First-principles data

- Zr5Ga3C (space group P63/mcm), (10-10) facet: DFT-r2SCAN surface energy 1.73 J/m^2
- YPtBi (space group F-43m), (111) facet: r²SCAN+rVV10 surface energy 1.51 J/m^2
- Nd3Au3Bi4 (space group I-43d), (211) facet: r²SCAN+rVV10 (remark: may be polar) surface energy 1.06 J/m^2
- ScFe6Sn6 (space group P6/mmm), (0001) facet: DFT-r2SCAN surface energy 0.98 J/m^2
- Mn4Fe2Ga3 (space group I4/mmm), (109) facet: DFT-r2SCAN surface energy 1.33 J/m^2
- monoclinic tridymite (SiO2) (space group Cc), (101) facet: DFT-r2SCAN (remark: may be polar) surface energy 2.00 J/m^2 [experiment: SiO2 (amorphous): mean surface energy 0.259 J/m² (296 K, surface in air, HF solution calorimetry)]
- TlNdTe4 (space group P4/nbm), (001) facet: r²SCAN+rVV10 surface energy 0.28 J/m^2
- ThSn2 (space group Cmcm), (001) facet: DFT-r2SCAN surface energy 0.95 J/m^2
- CuV2O6 (space group P-1), (010) facet: DFT-r2SCAN (remark: perhaps lowered by a distortion) surface energy 0.58 J/m^2
- Ta4Fe4Si7 (space group I4/mmm), (110) facet: DFT-r2SCAN surface energy 2.22 J/m^2
- Ca5Bi3O (space group P63/mcm), (10-11) facet: DFT-r2SCAN surface energy 0.48 J/m^2
- Ga15AlN16 (space group Im-3m), (210) facet: DFT-r2SCAN surface energy 1.43 J/m^2
- SrGd2BeO5 (space group Pna21), (100) facet: DFT-r2SCAN (remark: may be polar) surface energy 1.50 J/m^2
- V2FeGe (space group P42/mmc), (211) surface: DFT-r2SCAN surface energy 2.07 J/m^2
- Ni2ZnP (space group Pnma), (110) facet, spin polarization neglected: DFT-r2SCAN surface energy 1.48 J/m^2
- MgTi2Ir3 (space group P-3m1), (11-20) facet: DFT-r2SCAN surface energy 1.83 J/m^2